First-principles data

DFT (LDA) gives a (010)-oriented surface of Ga3P2As (Imm2) (5.8 Å thick film) a γ_surf of 1.04 J m⁻².
DFT-PBE predicts that a (010)-oriented surface of Co2W2BP (Pmn2_1) (5.8 Å thick film) (remark: doubtful: it includes the strain energy of another functional's geometry) has a γ_surf of 2.67 J m⁻².
DFT-PBE gives the (110) surface of HfTi2N3 (I4/mmm) (4.3 Å film) (remark: doubtful: it includes the strain energy of another functional's geometry) a γ_surf of 1.33 J m⁻².
DFT-r2SCAN predicts that a (10-10)-oriented surface of NiAs-type CrTe (P6_3/mmc) (3.5 Å thick film) (remark: doubtful: it includes the strain energy of another functional's geometry) has a γ_surf of 0.36 J m⁻².
MACE-MPA-0 (machine-learned potential) predicts that a (0001)-oriented surface of Co9WTa2 (R-3m) (18.4 Å thick film) has a γ_surf of 2.56 J m⁻².
DFT-PBEsol predicts that a (010)-oriented surface of AlGa2N3 (Immm) (6.2 Å thick film) has a γ_surf of 1.19 J m⁻².
EAM (force field) predicts that a (10-11)-oriented surface of Al4Ag (R-3m) (10.0 Å thick film) has a γ_surf of 1.06 J m⁻².
PW91 predicts that a (110)-oriented surface of TlMgLi2 (Fm-3m) (7.1 Å thick film) (remark: doubtful: it includes the strain energy of another functional's geometry) has a γ_surf of 0.61 J m⁻².
In experiments on GaAs (F-43m), the surface energy is 0.87 J/m² ((110) face, fracture energy, fracture experiments). DFT-r2SCAN predicts that the (0001) surface of GaAs (R-3m) (13.3 Å film) has a γ_surf of 1.32 J m⁻².
PET-OMat-S (machine-learned potential) gives a (010)-oriented surface of IrMnSi (Pnma) (5.8 Å thick film) a γ_surf of 2.21 J m⁻².
DFT-PBEsol predicts that a (11-20)-oriented surface of AgHF2 (R-3m) (3.7 Å thick film) has a γ_surf of 0.17 J m⁻².
As measured, the (110) surface of InP (F-43m) has a surface energy of 0.86 J/m² (single crystal, (110) face, indentation bend fracture). SevenNet-l3i5 (machine-learned potential) predicts that a (110)-oriented surface of InP (16.8 Å thick film) has a γ_surf of 0.57 J m⁻².
PET-OMat-S (machine-learned potential) predicts that the (100) surface of Ni2GeSi (Pmn21) (8.4 Å film) has a γ_surf of 1.52 J m⁻².
DFT (LDA) predicts that a (010)-oriented surface of ordered Al0.5Ga0.5As (Cm) (9.9 Å thick film) has a γ_surf of 0.77 J m⁻².
DFT-r2SCAN gives a (110)-oriented surface of Heusler-type Mn3Si (7.9 Å thick film) (remark: doubtful: it includes the strain energy of another functional's geometry) a γ_surf of 2.43 J m⁻².
PW91 predicts that a (11-20)-oriented surface of Nb2CN (P3m1) (8.1 Å thick film) (remark: doubtful: it includes the strain energy of another functional's geometry) has a γ_surf of 1.47 J m⁻².